First-principles data

compound	symmetry	case	functional	remark	result
ZnCd5Te6	P31m	-1% biaxial strain in the (0001) plane	WC	-	volume 32.3 Å³/atom
hexagonal Au<sub>5</sub>Rb	P6/mmm	-	DFT (PBE)	-	density of states within about 0.2 eV of the Fermi level 0.229 states/eV per atom
hexagonal GaInSe<sub>6</sub>Y<sub>2</sub>	P-6m2	at 2 GPa	optB86b-vdW	-	calculated band gap 0.00 eV
In2PAs	R3m	-	DFT (PBE)	without LO-TO splitting	top optical phonon 289 cm-1